First-principles data

| Compound | Case | Theory | Remark | Result |
|---|---|---|---|---|
| amorphous In-Ga-Zn oxide (In:Ga:Zn = 1:3:6) | O atom (bonded to 2 Ga and 1 Zn; 2.65 Å from the defect) at an O vacancy with one H 3.7 Å away (charge -1; as H on metal; the missing O was bonded to 1 Ga and 3 Zn; the metals nearest to the vacant site are Ga at 1.3 Å, Ga at 1.7 Å, Zn at 2.3 Å, Zn at 3.3 Å and Zn at 3.4 Å) | r2SCAN meta-GGA | not checked against measurements; a learned potential made the glass; metals trap two of the electrons, and in HSE06 such forms are almost never as stable as charge +1; without the cell's charged background, about 0.2 eV higher per unit of positive charge; with the core hole its sign may differ | initial-state O 1s core-level binding energy shift relative to the O average in the defect-free film -0.04 eV; initial-state O 1s core-level shift (CLS) from the same atom's binding energy in the pristine structure 0.10 eV |
| amorphous In-Ga-Zn oxide (In:Ga:Zn = 3:1:1) | O atom (bonded to 3 In; to 4 In without the defect; 3.30 Å from the defect) at an O vacancy holding one H (charge +1; as H on metal; the missing O was bonded to 2 In, 1 Ga and 1 Zn; nearest metals Ga at 1.7 Å, In at 2.2 Å, In at 2.3 Å, Zn at 2.7 Å and Ga at 3.2 Å) | r2SCAN meta-GGA | not checked against measurements; a learned potential made the glass; includes a lasting rearrangement of the glass; without the cell's charged background, about 0.2 eV higher per unit of positive charge; with the core hole its sign may differ | initial-state O 1s core-level binding energy shift relative to the O average in the defect-free film 0.10 eV; initial-state O 1s core-level shift (CLS) from the same atom's binding energy in the pristine structure -0.30 eV |
| a-InGaZnO (In:Ga:Zn = 3:2:1) | O atom (bonded to 1 In and 2 Ga; to 1 In, 2 Ga and 1 Zn without the defect; 3.58 Å from the defect) at an O vacancy (charge +2; the missing O was bonded to 1 In and 2 Ga; nearest metals In at 2.2 Å, Ga at 2.4 Å, Ga at 3.2 Å, In at 3.7 Å and Ga at 3.8 Å) | r2SCAN meta-GGA | not checked against measurements; a learned potential made the glass; without the cell's charged background, about 0.2 eV higher per unit of positive charge; with the core hole its sign may differ | initial-state O 1s core-level binding energy shift relative to the O average in the defect-free film 0.29 eV; initial-state O 1s core-level shift (CLS) from the same atom's binding energy in the pristine structure -0.34 eV |
| a-InGaZnO (In:Ga:Zn = 1:1:4) | O atom (of a hydroxyl; neighbours Zn at 1.98 Å (which has 3 O), Zn at 2.01 Å (4 O), Zn at 2.15 Å (5 O); H at 1.002 Å; 1.0 Å from the defect) at interstitial H (charge -1; as a hydroxyl; nearest metals Zn at 2.3 Å, Zn at 2.7 Å, Zn at 2.7 Å, Ga at 2.8 Å and In at 2.8 Å) | r2SCAN meta-GGA | not checked against measurements; a learned potential made the glass; metals trap two of the electrons, and in HSE06 such forms are almost never as stable as charge +1; includes a lasting rearrangement of the glass; without the cell's charged background, about 0.2 eV higher per unit of positive charge; with the core hole its sign may differ | initial-state O 1s core-level binding energy shift relative to the O average in the defect-free film 0.51 eV; initial-state O 1s core-level shift (CLS) from the same atom's binding energy in the pristine structure 0.98 eV |
| a-InGaZnO (In:Ga:Zn = 2:3:1) | O atom (bonded to 2 In and 2 Zn; 3.14 Å from the defect) at an O vacancy with one H 2.5 Å away (charge -1; as H on metal; the missing O was bonded to 2 Ga and 1 Zn; the metals nearest to the vacant site are Ga at 1.4 Å, Zn at 1.6 Å, Ga at 2.9 Å, Ga at 3.4 Å and Zn at 3.4 Å) | r2SCAN meta-GGA | not checked against measurements; a learned potential made the glass; metals trap two of the electrons, and in HSE06 such forms are almost never as stable as charge +1; without the cell's charged background, about 0.2 eV higher per unit of positive charge; with the core hole its sign may differ | initial-state O 1s core-level binding energy shift relative to the O average in the defect-free film -0.35 eV; initial-state O 1s core-level shift (CLS) from the same atom's binding energy in the pristine structure -0.08 eV |
| In-Zn-O in the amorphous phase (In:Zn at. ratio 5:1) | O atom (bonded to 2 In and 2 Zn; to 3 In and 1 Zn without the defect; 3.84 Å from the defect) at an O vacancy holding one H (charge -1; as H on metal; the missing O was bonded to 4 In; nearest metals In at 2.0 Å, In at 2.2 Å, In at 2.3 Å, In at 2.4 Å and Zn at 3.3 Å) | r2SCAN meta-GGA | not checked against measurements; a learned potential made the glass; it may ionize in a larger cell; metals trap two of the electrons, and in HSE06 such forms are almost never as stable as charge +1; without the cell's charged background, about 0.2 eV higher per unit of positive charge; with the core hole its sign may differ | initial-state O 1s core-level binding energy shift relative to the O average in the defect-free film -0.46 eV; initial-state O 1s core-level shift (CLS) from the same atom's binding energy in the pristine structure -0.31 eV |
| Ga-Zn-O in the amorphous phase (Ga:Zn at. ratio 5:1) | O atom (bonded to 2 Ga and 1 Zn; 3.08 Å from the defect) at interstitial H (charge -1; as H on metal; nearest metals Ga at 1.5 Å, Ga at 2.4 Å, Ga at 2.6 Å, Ga at 3.0 Å and Ga at 3.1 Å) | r2SCAN meta-GGA | not checked against measurements; a learned potential made the glass; usually not the lowest form at this charge; without the cell's charged background, about 0.2 eV higher per unit of positive charge; with the core hole its sign may differ | initial-state O 1s core-level binding energy shift relative to the O average in the defect-free film -0.01 eV; initial-state O 1s core-level shift (CLS) from the same atom's binding energy in the pristine structure -0.11 eV |
| In-Ga-O in the amorphous phase (In:Ga at. ratio 1:5) | O atom (bonded to 3 Ga; 2.13 Å from the defect) at an O vacancy with two H 4.0 and 5.8 Å away (charge +2; as one H on metal and a hydroxyl; the missing O was bonded to 3 Ga; the metals nearest to the vacant site are Ga at 2.1 Å, Ga at 2.2 Å, Ga at 2.6 Å, Ga at 2.8 Å and Ga at 3.0 Å) | r2SCAN meta-GGA | not checked against measurements; a learned potential made the glass; includes a lasting rearrangement of the glass; without the cell's charged background, about 0.2 eV higher per unit of positive charge; with the core hole its sign may differ | initial-state O 1s core-level binding energy shift relative to the O average in the defect-free film 0.35 eV; initial-state O 1s core-level shift (CLS) from the same atom's binding energy in the pristine structure -0.36 eV |
| In-Zn-O in the amorphous phase (In:Zn at. ratio 1:5) | O atom (neighbours Zn at 1.91 Å (which has 4 O), Zn at 1.92 Å (4 O), Zn at 1.95 Å (3 O), Zn at 2.01 Å (4 O); 2.63 Å from the defect) at an O vacancy holding one H (charge +1; as H on metal; the missing O was bonded to 4 Zn; nearest metals Zn at 1.9 Å, Zn at 2.0 Å, Zn at 2.0 Å, Zn at 2.6 Å and In at 3.0 Å) | r2SCAN meta-GGA | not checked against measurements; a learned potential made the glass; without the cell's charged background, about 0.2 eV higher per unit of positive charge; with the core hole its sign may differ | initial-state O 1s core-level binding energy shift relative to the O average in the defect-free film 0.23 eV; initial-state O 1s core-level shift (CLS) from the same atom's binding energy in the pristine structure 0.40 eV |
| In-Ga-O in the amorphous phase (In:Ga at. ratio 1:1) | O atom (bonded to 3 Ga; 2.92 Å from the defect) at an O vacancy holding one H (charge +1; as H on metal; the missing O was bonded to 3 Ga; nearest metals Ga at 1.7 Å, Ga at 2.0 Å, Ga at 2.3 Å, Ga at 3.3 Å and In at 3.5 Å) | r2SCAN meta-GGA | not checked against measurements; a learned potential made the glass; without the cell's charged background, about 0.2 eV higher per unit of positive charge; with the core hole its sign may differ | initial-state O 1s core-level binding energy shift relative to the O average in the defect-free film 0.53 eV; initial-state O 1s core-level shift (CLS) from the same atom's binding energy in the pristine structure 0.04 eV |
| Ga-Zn-O in the amorphous phase (Ga:Zn at. ratio 1:1) | O atom (bonded to 2 Ga and 1 Zn; 3.71 Å from the defect) at interstitial H (charge -1; as a hydroxyl; nearest metals Zn at 2.2 Å, Zn at 2.3 Å, Ga at 2.4 Å, Ga at 2.5 Å and Zn at 2.6 Å) | r2SCAN meta-GGA | not checked against measurements; a learned potential made the glass; metals trap two of the electrons; includes a lasting rearrangement of the glass; without the cell's charged background, about 0.2 eV higher per unit of positive charge; with the core hole its sign may differ | initial-state O 1s core-level binding energy shift relative to the O average in the defect-free film 0.69 eV; initial-state O 1s core-level shift (CLS) from the same atom's binding energy in the pristine structure 0.31 eV |
| amorphous Ga-Zn oxide (Ga:Zn = 1:5) | O atom (bonded to 1 Ga and 3 Zn; 2.88 Å from the defect) at an O vacancy holding two H (charge 0; as two H on metals; the missing O was bonded to 1 Ga and 3 Zn; nearest metals Ga at 1.8 Å, Zn at 2.0 Å, Zn at 2.7 Å, Zn at 2.8 Å and Zn at 3.1 Å) | r2SCAN meta-GGA | not checked against measurements; a learned potential made the glass; with the core hole its sign may differ | initial-state O 1s core-level binding energy shift relative to the O average in the defect-free film 0.54 eV; initial-state O 1s core-level shift (CLS) from the same atom's binding energy in the pristine structure 0.06 eV |
| In-Zn-O in the amorphous phase (In:Zn at. ratio 2:1) | O atom (bonded to 3 In and 1 Zn; 2.27 Å from the defect) at an O vacancy holding one H (charge -1; as H on metal; the missing O was bonded to 3 In and 1 Zn; nearest metals In at 1.9 Å, In at 2.1 Å, In at 2.6 Å, Zn at 2.7 Å and In at 2.9 Å) | r2SCAN meta-GGA | not checked against measurements; a learned potential made the glass; it may ionize in a larger cell; metals trap two of the electrons, and in HSE06 such forms are almost never as stable as charge +1; without the cell's charged background, about 0.2 eV higher per unit of positive charge; with the core hole its sign may differ | initial-state O 1s core-level binding energy shift relative to the O average in the defect-free film 0.05 eV; initial-state O 1s core-level shift (CLS) from the same atom's binding energy in the pristine structure 0.08 eV |
| In-Ga-O in the amorphous phase (In:Ga at. ratio 1:2) | O atom (bonded to 3 Ga; 2.52 Å from the defect) at interstitial H (charge -1; as a hydroxyl; nearest metals Ga at 2.4 Å, Ga at 2.5 Å, Ga at 2.7 Å, Ga at 2.8 Å and In at 3.2 Å) | r2SCAN meta-GGA | not checked against measurements; a learned potential made the glass; it may ionize in a larger cell; metals trap two of the electrons, and in HSE06 such forms are almost never as stable as charge +1; without the cell's charged background, about 0.2 eV higher per unit of positive charge; with the core hole its sign may differ | initial-state O 1s core-level binding energy shift relative to the O average in the defect-free film -0.51 eV; initial-state O 1s core-level shift (CLS) from the same atom's binding energy in the pristine structure 0.07 eV |
| amorphous In-Ga-Zn oxide (In:Ga:Zn = 5:1:6) | O atom (bonded to 1 In and 3 Zn; 3.48 Å from the defect) at an O vacancy (charge +2; the missing O was bonded to 1 In, 1 Ga and 2 Zn; nearest metals Zn at 1.9 Å, Zn at 2.2 Å, Ga at 2.4 Å, In at 2.6 Å and Zn at 3.1 Å) | r2SCAN meta-GGA | not checked against measurements; a learned potential made the glass; without the cell's charged background, about 0.2 eV higher per unit of positive charge; with the core hole its sign may differ | initial-state O 1s core-level binding energy shift relative to the O average in the defect-free film -0.01 eV; initial-state O 1s core-level shift (CLS) from the same atom's binding energy in the pristine structure -0.13 eV |
| amorphous form of InGaZnO4 | O atom (bonded to 1 In, 1 Ga and 2 Zn; to 1 Ga and 3 Zn without the defect; 2.50 Å from the defect) at an O vacancy holding one H (charge -1; as H on metal; the missing O was bonded to 2 In and 2 Zn; nearest metals Zn at 1.8 Å, Zn at 2.0 Å, In at 2.1 Å, In at 2.6 Å and Zn at 3.8 Å) | r2SCAN meta-GGA | not checked against measurements; a learned potential made the glass; it may ionize in a larger cell; metals trap two of the electrons, and in HSE06 such forms are almost never as stable as charge +1; without the cell's charged background, about 0.2 eV higher per unit of positive charge; with the core hole its sign may differ | initial-state O 1s core-level binding energy shift relative to the O average in the defect-free film -0.14 eV; initial-state O 1s core-level shift (CLS) from the same atom's binding energy in the pristine structure 0.03 eV |
| In-Ga-O in the amorphous phase (In:Ga at. ratio 2:1) | O atom (bonded to 3 In; 3.15 Å from the defect) at interstitial H (charge -1; as a hydroxyl; nearest metals In at 2.8 Å, In at 2.8 Å, In at 3.0 Å, In at 3.0 Å and In at 3.2 Å) | r2SCAN meta-GGA | not checked against measurements; a learned potential made the glass; metals trap two of the electrons, and in HSE06 such forms are almost never as stable as charge +1; includes a lasting rearrangement of the glass; without the cell's charged background, about 0.2 eV higher per unit of positive charge; with the core hole its sign may differ | initial-state O 1s core-level binding energy shift relative to the O average in the defect-free film 0.30 eV; initial-state O 1s core-level shift (CLS) from the same atom's binding energy in the pristine structure 0.11 eV |
| amorphous In-Ga-Zn oxide (In:Ga:Zn = 10:1:1) | O atom (bonded to 3 In; 1.73 Å from the defect) at interstitial H (charge -1; as a hydroxyl; nearest metals In at 2.7 Å, In at 2.8 Å, In at 2.8 Å, In at 3.0 Å and In at 3.0 Å) | r2SCAN meta-GGA | not checked against measurements; a learned potential made the glass; metals trap two of the electrons, and in HSE06 such forms are almost never as stable as charge +1; includes a lasting rearrangement of the glass; without the cell's charged background, about 0.2 eV higher per unit of positive charge; with the core hole its sign may differ | initial-state O 1s core-level binding energy shift relative to the O average in the defect-free film -0.55 eV; initial-state O 1s core-level shift (CLS) from the same atom's binding energy in the pristine structure 0.43 eV |
| amorphous Ga-Zn oxide (Ga:Zn = 1:2) | O atom (bonded to 1 Ga and 2 Zn; 3.43 Å from the defect) at interstitial H (charge -1; as H on metal; nearest metals Zn at 1.7 Å, Ga at 1.7 Å, Ga at 2.7 Å, Zn at 2.8 Å and Zn at 3.1 Å) | r2SCAN meta-GGA | not checked against measurements; a learned potential made the glass; usually not the lowest form at this charge; without the cell's charged background, about 0.2 eV higher per unit of positive charge; with the core hole its sign may differ | initial-state O 1s core-level binding energy shift relative to the O average in the defect-free film -0.27 eV; initial-state O 1s core-level shift (CLS) from the same atom's binding energy in the pristine structure -0.04 eV |
| Ga-Zn-O in the amorphous phase (Ga:Zn at. ratio 2:1) | O atom (bonded to 2 Ga and 1 Zn; 3.47 Å from the defect) at an O vacancy holding one H (charge +1; as H on metal; the missing O was bonded to 2 Ga and 1 Zn; nearest metals Zn at 1.7 Å, Ga at 1.8 Å, Ga at 3.1 Å, Ga at 3.3 Å and Ga at 3.3 Å) | r2SCAN meta-GGA | not checked against measurements; a learned potential made the glass; without the cell's charged background, about 0.2 eV higher per unit of positive charge; with the core hole its sign may differ | initial-state O 1s core-level binding energy shift relative to the O average in the defect-free film -0.29 eV; initial-state O 1s core-level shift (CLS) from the same atom's binding energy in the pristine structure -0.28 eV |
| amorphous HfO2 film on amorphous InGaZnO4 | model's only O atom bonded to two Hf and two Zn in the amorphous HfO2 in a stack | PBEsol on HSE06 geometries | atoms' shifts narrowly missed their lab check; one small model of the interface | initial-state XPS shift of the O 1s line relative to its mean position within the amorphous HfO2 0.52 eV |
| a-InGaZnO (In:Ga:Zn = 1:3:2) | O atom (bonded to 1 Ga and 2 Zn; 3.28 Å from the defect) at interstitial H (charge +1; as a hydroxyl; nearest metals Ga at 2.3 Å, Zn at 2.4 Å, Zn at 2.4 Å, Ga at 2.7 Å and Zn at 2.7 Å) | r2SCAN meta-GGA | not checked against measurements; a learned potential made the glass; without the cell's charged background, about 0.2 eV higher per unit of positive charge; with the core hole its sign may differ | initial-state O 1s core-level binding energy shift relative to the O average in the defect-free film -0.32 eV; initial-state O 1s core-level shift (CLS) from the same atom's binding energy in the pristine structure 0.15 eV |
| a-InGaZnO (In:Ga:Zn = 2:1:2) | O atom (bonded to 1 Ga and 2 Zn; 3.02 Å from the defect) at an O vacancy (charge +2; the missing O was bonded to 2 In and 1 Ga; nearest metals Ga at 2.0 Å, In at 2.4 Å, In at 2.4 Å, Zn at 3.1 Å and Ga at 3.3 Å) | r2SCAN meta-GGA | not checked against measurements; a learned potential made the glass; without the cell's charged background, about 0.2 eV higher per unit of positive charge; with the core hole its sign may differ | initial-state O 1s core-level binding energy shift relative to the O average in the defect-free film 0.32 eV; initial-state O 1s core-level shift (CLS) from the same atom's binding energy in the pristine structure 0.15 eV |
| In-Ga-O in the amorphous phase (In:Ga at. ratio 3:1) | O atom (bonded to 4 In; 3.12 Å from the defect) at an O vacancy holding one H (charge +1; as H on metal; the missing O was bonded to 3 In and 1 Ga; nearest metals In at 2.1 Å, Ga at 2.2 Å, In at 2.2 Å, In at 2.5 Å and In at 3.4 Å) | r2SCAN meta-GGA | not checked against measurements; a learned potential made the glass; without the cell's charged background, about 0.2 eV higher per unit of positive charge; with the core hole its sign may differ | initial-state O 1s core-level binding energy shift relative to the O average in the defect-free film -0.26 eV; initial-state O 1s core-level shift (CLS) from the same atom's binding energy in the pristine structure 0.09 eV |
| a-InGaZnO (In:Ga:Zn = 2:1:3) | O atom (of a hydroxyl; neighbours Zn at 2.06 Å (which has 4 O), In at 2.28 Å (5 O), In at 2.38 Å (5 O); H at 0.981 Å; 0.98 Å from the defect) at interstitial H (charge +1; as a hydroxyl; nearest metals Zn at 2.4 Å, In at 2.7 Å, In at 2.7 Å, Zn at 2.9 Å and Zn at 3.0 Å) | r2SCAN meta-GGA | not checked against measurements; a learned potential made the glass; without the cell's charged background, about 0.2 eV higher per unit of positive charge; with the core hole its sign may differ | initial-state O 1s core-level binding energy shift relative to the O average in the defect-free film 0.95 eV; initial-state O 1s core-level shift (CLS) from the same atom's binding energy in the pristine structure 1.10 eV |
| a-InGaZnO (In:Ga:Zn = 2:1:1) | O atom (bonded to 2 Ga and 2 Zn; 3.63 Å from the defect) at interstitial H (charge +1; as a hydroxyl; nearest metals Ga at 2.4 Å, Ga at 2.6 Å, Ga at 2.8 Å, In at 3.1 Å and Zn at 3.1 Å) | r2SCAN meta-GGA | not checked against measurements; a learned potential made the glass; without the cell's charged background, about 0.2 eV higher per unit of positive charge; with the core hole its sign may differ | initial-state O 1s core-level binding energy shift relative to the O average in the defect-free film 0.49 eV; initial-state O 1s core-level shift (CLS) from the same atom's binding energy in the pristine structure 0.00 eV |
| a-InGaZnO (In:Ga:Zn = 5:1:3) | O atom (bonded to 2 In and 2 Zn; 2.68 Å from the defect) at an O vacancy holding one H (charge -1; as H on metal; the missing O was bonded to 1 In, 1 Ga and 1 Zn; nearest metals Zn at 1.5 Å, In at 2.1 Å, Ga at 2.5 Å, Zn at 3.3 Å and Zn at 3.4 Å) | r2SCAN meta-GGA | not checked against measurements; a learned potential made the glass; it may ionize in a larger cell; metals trap two of the electrons, and in HSE06 such forms are almost never as stable as charge +1; without the cell's charged background, about 0.2 eV higher per unit of positive charge; with the core hole its sign may differ | initial-state O 1s core-level binding energy shift relative to the O average in the defect-free film -0.61 eV; initial-state O 1s core-level shift (CLS) from the same atom's binding energy in the pristine structure -0.34 eV |
| a-InGaZnO (In:Ga:Zn = 1:2:1) | O atom (bonded to 2 Ga and 1 Zn; 3.78 Å from the defect) at interstitial H (charge -1; as a hydroxyl; nearest metals Zn at 2.3 Å, Ga at 2.6 Å, In at 2.7 Å, In at 2.7 Å and In at 2.8 Å) | r2SCAN meta-GGA | not checked against measurements; a learned potential made the glass; metals trap two of the electrons, and in HSE06 such forms are almost never as stable as charge +1; includes a lasting rearrangement of the glass; without the cell's charged background, about 0.2 eV higher per unit of positive charge; with the core hole its sign may differ | initial-state O 1s core-level binding energy shift relative to the O average in the defect-free film 0.00 eV; initial-state O 1s core-level shift (CLS) from the same atom's binding energy in the pristine structure 0.07 eV |
| amorphous In-Ga-Zn oxide (In:Ga:Zn = 1:1:2) | O atom (bonded to 4 Zn; 3.53 Å from the defect) at an O vacancy (charge 0; the missing O was bonded to 1 In, 1 Ga and 2 Zn; nearest metals Zn at 1.8 Å, In at 1.9 Å, Zn at 1.9 Å, Ga at 2.5 Å and Zn at 3.4 Å) | r2SCAN meta-GGA | not checked against measurements; a learned potential made the glass; with the core hole its sign may differ | initial-state O 1s core-level binding energy shift relative to the O average in the defect-free film -0.01 eV; initial-state O 1s core-level shift (CLS) from the same atom's binding energy in the pristine structure -0.06 eV |
| amorphous In-Zn oxide (In:Zn = 1:3) | O atom (bonded to 1 In and 3 Zn; to 4 Zn without the defect; 2.95 Å from the defect) at an O vacancy (charge +2; the missing O was bonded to 1 In and 2 Zn; nearest metals Zn at 2.2 Å, In at 2.2 Å, Zn at 2.2 Å, Zn at 2.5 Å and Zn at 2.8 Å) | r2SCAN meta-GGA | not checked against measurements; a learned potential made the glass; without the cell's charged background, about 0.2 eV higher per unit of positive charge; with the core hole its sign may differ | initial-state O 1s core-level binding energy shift relative to the O average in the defect-free film 0.30 eV; initial-state O 1s core-level shift (CLS) from the same atom's binding energy in the pristine structure -0.01 eV |
| amorphous In-Ga-Zn oxide (In:Ga:Zn = 1:4:1) | O atom (bonded to 3 Ga; 2.47 Å from the defect) at interstitial H (charge -1; as H on metal; nearest metals Ga at 1.7 Å, Zn at 1.9 Å, Ga at 2.5 Å, Ga at 2.6 Å and Ga at 3.2 Å) | r2SCAN meta-GGA | not checked against measurements; a learned potential made the glass; usually not the lowest form at this charge; without the cell's charged background, about 0.2 eV higher per unit of positive charge; with the core hole its sign may differ | initial-state O 1s core-level binding energy shift relative to the O average in the defect-free film -0.41 eV; initial-state O 1s core-level shift (CLS) from the same atom's binding energy in the pristine structure -0.50 eV |
| amorphous form of Ga2O3 | O atom (bonded to 3 Ga; 2.83 Å from the defect) at an O vacancy holding two H (charge +2; as one H on metal and a hydroxyl; the missing O was bonded to 3 Ga; nearest metals Ga at 1.7 Å, Ga at 2.1 Å, Ga at 2.9 Å, Ga at 3.3 Å and Ga at 3.4 Å) | r2SCAN meta-GGA | not checked against measurements; a learned potential made the glass; without the cell's charged background, about 0.2 eV higher per unit of positive charge; with the core hole its sign may differ | initial-state O 1s core-level binding energy shift relative to the O average in the defect-free film 0.49 eV; initial-state O 1s core-level shift (CLS) from the same atom's binding energy in the pristine structure 0.01 eV |